Calculated properties

Calculations on an O atom (neighbours Ga at 1.82 Å (which has 4 O), Ga at 1.84 Å (4 O), Zn at 2.05 Å (6 O); 2.88 Å from the defect) at an O vacancy (charge 0; the missing O was bonded to 2 Ga and 1 Zn; nearest metals Ga at 1.1 Å, Zn at 2.1 Å, Ga at 2.8 Å, Ga at 3.0 Å and Ga at 3.2 Å) in am-InGaZnO$_4$ (1 eV line broadening, absolute energy scale set by the measured peak of ZnO) with LAK with a full core hole on r²SCAN geometries (remark: such values missed their lab check; a learned potential made the glass) yield an O K-edge absorption threshold (taken at a cross-section of 0.25 Mb) of 532.20 eV, a center of gravity of the O K-edge absorption from 528 to 548 eV of 538.67 eV, an O K-edge XANES peak energy (peak 1 of 4) of 533.7 eV, an energy of the 2nd of 4 maxima in the oxygen K-edge X-ray absorption spectrum of 535.7 eV, an O K-edge XAS peak energy E$_{peak}$ (3rd of 4) of 537.1 eV and a X-ray absorption peak energy E$_p$ (O K edge, 4th of 4 peaks) of 540.5 eV. With ωB97M-V with measured sublimation enthalpies and rev-vdW-DF2's formation energy of the solid, we obtain for the reaction TiI4(g) + 8 SiH3Cl(g) → TiSi2(s) + 4 SiCl2(g) + 2 SiI2(g) + 12 H2(g) (remark: this method missed its lab check) a 298 K reaction enthalpy of 6.89 eV. Calculations on the reaction [C4H10O3P]* + Ru(tmm)(CO)3 → [C4H10O3P]Ru(tmm)(CO)2* + CO (Ru(tmm)(CO)3 = tricarbonyl(trimethylenemethane)ruthenium) at a full inhibitor layer of butylphosphonic acid (bound by BuPO3H2 + OH* → PC4H10O3* + H2O; 3.4 per nm²) on a-SiO$_2$ with a surface OH coverage of 4.1 per nm² (A = 1.45 nm² per cell) with rev-vdW-DF2//r²SCAN+rVV10 (remark: not checked against measurements; one patch of a glass that a learned potential made; the slab has a lower form) yield an energy change of reaction from isolated reactants to adsorbed products of 0.79 eV and a ΔE, separated reactants → separated products of 1.02 eV. With ωB97M-V//ωB97X-D3(BJ), we obtain for gaseous TiCl3(OPh) (name: trichloro(phenoxo)titanium) a C 2p character of the orbital vacated on vertical ionization of 81 %, an O 2p character of the orbital vacated on vertical ionization of 12 % and a √⟨r²⟩ of the orbital emptied upon vertical ionization of 2.1 Å. Calculations on Pt grown pseudomorphically on monolayer MoS$_2$ (1 monolayer) with r²SCAN+rVV10 yield a work function of 5.13 eV, a shortest distance between the first layer and substrate S atoms of 2.21 Å, a Bader charge per atom in the first layer of -0.03 e, a surface-layer spin moment per atom, magnitude, from Hirshfeld analysis of 0.62 μ_B and a d-band centre of the outermost atomic layer, referenced to the Fermi energy of -2.08 eV. Calculations on [SnCl$_2$(H$_2$O)$_4$]²⁺(aq) (six-coordinate octahedral, total spin 0) with ωB97M-V/SMD//B3LYP-D4 with 12 explicit outer waters yield a total IAO charge on the outer water molecules of 0.89 e. With r²SCAN molecular dynamics, we obtain for the recoil ejection of SiF3 from the surface of clean Si(100)-p(2×2) buckled-dimer surface after addition of 13.5 F atoms per nm² (1.18 nm² cell, 0 K, initial velocity along the outward normal given to the whole SiF$_3$ unit, which is anchored by 1 Si-Si bond and whose Si sits 1.24 Å below the top atom) (remark: this method missed its lab check on differences between elements' cohesive energies; may be off, as the trajectory didn't conserve energy well; the threshold for a recoil of one of its atoms alone could be quite different) a threshold recoil energy of 4.70 eV and a threshold recoil energy as a multiple of the removal energy without relaxation of 1.53. With ωB97M-V//r²SCAN+rVV10, we obtain for the reaction La* + 3 Cl* + 2 PMe3(g) → La vacancy + LaCl3(PMe3)2(g) at a top La atom (originally bonded to 8 Cl) on LaCl$_3$(10-10) surface (surface area of 1.96 nm² per cell) (remark: not checked against measurements) an overall ΔE per removed atom of 3.21 eV. With LAK on r²SCAN geometries, we obtain for an O atom (neighbours Ga at 1.84 Å (which has 3 O), Ga at 1.89 Å (4 O), Ga at 1.99 Å (5 O); 2.83 Å from the defect) at an O vacancy (charge +1; the missing O was bonded to 3 Ga; nearest metals Ga at 1.8 Å, Ga at 1.8 Å, Ga at 2.0 Å, Ga at 3.3 Å and Ga at 3.5 Å) in amorphous indium gallium oxide with an atomic In:Ga ratio of 1:5 (remark: not checked against measurements; a learned potential made the glass; this form is never the stable one in HSE06) an isotropic ¹⁷O hyperfine constant a$_{iso}$ of -57.7 MHz, a ¹⁷O hyperfine coupling A$_{xx}$ (smallest-magnitude principal value) of -47.8 MHz, a ¹⁷O hyperfine tensor eigenvalue of second-largest magnitude of -48.2 MHz and a principal value of A(¹⁷O) with the largest magnitude of -77.0 MHz. With DFT-r2SCAN, we obtain for $\mathrm{Vac_{O}}$ in monoclinic Ga$_2$O$_3$ (on O bonded to 4 Ga at 2.01 Å on average, magnetization 0 μB per cell at charge +2 and 1 μB per cell at charge +1, not the lowest-energy form at charge +1) (remark: one charge is never the lowest (negative U); from an extrapolated curve; such barriers missed their lab check, and real ones can be far lower) a classical activation energy for electron capture at charge +2, from the CC diagram of 0.12 eV and a Marcus activation energy for electron capture by the defect in charge state +2 of 0.14 eV. With r²SCAN+rVV10, we obtain for a shorted thin-film capacitor of wurtzite-structured Al$_{0.67}$Sc$_{0.33}$N(0001) with C-terminated TiC(111) as top and bottom electrodes (8 cation planes thick, ordered alloy with zigzag chains of the rarer cation, rock-salt TiC strained to fit the film, single domain, at the interface that the polarization points toward) (remark: not checked against measurements; the electrode is strained by up to 7.1%; an electrode reconstructed; an interface reacted) a distance between the film's outermost cation plane and the first electrode plane of 1.97 Å, a rumpling of the electrode's first atomic plane of 0.58 Å, an areal Bader charge density of the nearer half of the electrode of -4.53 e/nm², an average Bader charge of the film's outermost N atoms of -2.18 e and a largest outward offset of the film's N from its terminal cation layer of -0.33 Å. With DD-r²SCAN, we obtain for the $\mathrm{O_{i}}$–$\mathrm{O_{i}}$ complex in bixbyite In$_2$O$_3$ (ground-state configuration in each charge state) (remark: not checked against measurements) a charge-state -2 relaxation volume, Fermi level pinned to the valence band edge of 17.4 Å3, a relaxation volume of the defect with charge -2, electron chemical potential at the CBM of 6.0 Å3, a min. slope of formation energy vs. (001) biaxial tensile strain across orientational variants of the defect, q = -2, E$_F$ = VBM of -214 meV/%, a max. slope of formation energy vs. (001) biaxial tensile strain across orientational variants of the defect, q = -2, E$_F$ = VBM of -175 meV/%, a strain sensitivity of the defect formation energy under [110] uniaxial tensile stress, signed minimum over orientations (q = -2, Fermi level at VBM) of -87 meV/% and a strain coefficient of the formation energy (tension positive) for uniaxial loading along [110] with free lateral relaxation, most positive over orientations, charge -2, Fermi level at E$_V$ of -34 meV/%. With HSE06-D3(BJ)//r²SCAN+rVV10, we obtain for the reaction C3H8(g) → CH(CH3)2* + H* (dissociative adsorption; CH(CH3)2 goes to the Si atom and H to the C atom) at an atom of a step's edge and a top atom bonded to it (bare C and bare Si) on 4H-SiC(0001) with bilayer-height steps and H termination away from the reaction site (A = 2.62 nm² per surface cell) (remark: r2SCAN+rVV10 missed its lab check on barriers) an activation energy from the adsorbed state of 1.14 eV, an apparent activation energy (TS relative to the separated reactants) of 0.66 eV, a reverse barrier of 3.49 eV and a ΔE‡_overall, largest rise from any state to a subsequent one of 1.14 eV. Calculations on the dissociation of C$_2$F$_3$Br⁻ into C$_2$F$_3$⁻ and Br in the gas phase (parent molecule: bromotrifluoroethylene) with ωB97M-V//ωB97X-D3(BJ) (remark: not checked against measurements) yield a ΔE$_{diss}$(0 K) of 1.68 eV. With PBE0-D3(BJ)//ωB97X-D3(BJ), we obtain for the ligand redistribution WCl$_5$(g) + Zn(C$_2$H$_5$)$_2$(g) → W(C$_2$H$_5$)Cl$_4$(g) + Zn(C$_2$H$_5$)Cl(g) (remark: not checked against measurements; strong spin-orbit coupling is left out) a reaction enthalpy ΔH$_r$ (298 K) of -84.2 kJ/mol. With scalar-relativistic CCSD(T), we obtain for the Zn–Cd pair (neutral atoms, isolated) (lowest-energy state found, with respect to the isolated atoms) (remark: not checked against measurements) a V(r = 2.6 Å) of 0.324 eV, a V(r = 2.8 Å) of 0.153 eV and a V(r = 3 Å) of 0.065 eV. With transition-state theory on ωB97M-V//r²SCAN+rVV10, we obtain for the reaction O-H* + MoO2Br2 → O-MoO2Br* + HBr on amorphous TiO2 with 4.1 OH per nm² (1.46 nm² cell, gas at 10 Pa) (remark: r2SCAN+rVV10 missed its lab check on sticking probabilities; a higher saddle may lie on the way; a lower path may exist; one patch of a glass that a learned potential made) a log10 of the site-normalised net rate (s⁻¹) at 150 °C, parallel reactions not considered of 4.2, a log10 of the site-normalised net rate (s⁻¹) at 250 °C, parallel reactions not considered of 4.1, a log10 of the site-normalised net rate (s⁻¹) at 350 °C, parallel reactions not considered of 4.1 and a log10 of the site-normalised net rate (s⁻¹) at 450 °C, parallel reactions not considered of 3.9. With transition-state theory on PBEsol with r²SCAN+rVV10's prefactor, we obtain for a single Cu adatom on the Mo_0.75Pt_0.25 top layer of Mo(110) (remark: not checked against measurements; the added element's arrangement is assumed; the prefactor is assumed, and may be tenfold off) a Γ$_{ex}$ per path for adatom exchange with a surface atom at 25 °C of 0.0046 s⁻¹, a Γ$_{ex}$ per path for adatom exchange with a surface atom at 100 °C of 4.2 s⁻¹, a Γ$_{ex}$ per path for adatom exchange with a surface atom at 250 °C of 10000 s⁻¹ and a Γ$_{ex}$ per path for adatom exchange with a surface atom at 400 °C of 770000 s⁻¹. With DFT (LDA), we obtain for perovskite SmAlO3 (stress-free, space group Pnma, pseudocubic axes a ≤ b ≤ c) (remark: this method missed its lab check) a unit-cell edge length a of 3.696 Å, a lattice parameter b of 3.703 Å, a lattice constant c of 3.703 Å and a formula unit volume V$_{fu}$ of 50.67 Å3. Calculations on one antimony atom on an unsupported 1H-MoSe$_2$ monolayer with two neighbouring columns of selenium removed with r²SCAN+rVV10 (remark: this method missed its lab check) yield an E$_{bind}$ at the most favourable binding site, free-atom reference, positive when bound of 3.40 eV, a transition-state energy for penetration relative to the free atom of -2.03 eV, an energy at the most stable site relative to bulk Sb of -0.60 eV, an E$_{TS}$ for penetration vs. bulk Sb of 0.76 eV, an energy change from an adatom on the pristine sheet to the most stable site of -3.11 eV and a transition-state energy of through-layer migration, adatom on the pristine layer as reference of -1.75 eV. Calculations on a stack of two identically oriented HfSe$_2$ monolayers in the AbC BcA arrangement (stacking order: bottom → top, anions: uppercase) with DFT (LDA) (remark: not checked against measurements; rough, as the gap is nearly or fully closed) yield a ΔE relative to AbC AbC stacking of 46.61 meV per unit cell, a vdW gap d$_{vdW}$ (atomic plane to atomic plane) of 3.081 Å, a frequency of the shearing vibration between rigid layers of 6.9 cm-1 and an out-of-plane rigid-layer mode frequency of 27.0 cm-1. With DFT-PBEsol, we obtain for randomly distributed substitutional B on N sites in HfN [Fm-3m] (concentration 6% on the nitrogen sublattice, 2.9 per 100 sites overall) a Fermi-level DOS per atom of 0.31 states/(eV atom). With HSE06 on r²SCAN+rVV10 geometries, we obtain for polar o-Hf$_{0.5}$Zr$_{0.5}$O$_2$ co-doped with cation-site Sc (6.25%) and anion-site F (3.12%) (zero stress, one Hf$_{15}$Zr$_{15}$Sc$_2$O$_{62}$F$_2$ SQS supercell, best unconstrained minimum-energy path found for switching 32 f.u.) (remark: not checked against measurements) a polarization switching barrier of 59.8 meV per formula unit. Calculations on interstitial B in hexagonal La2O3 [P-3m1] with DD-RSH-CAM (remark: a lower state may be missing; a further charge may be stable; this method missed its lab check) yield a maximum stable charge state, q$_{max}$ of 3 e and a lowest stable charge state of -3 e.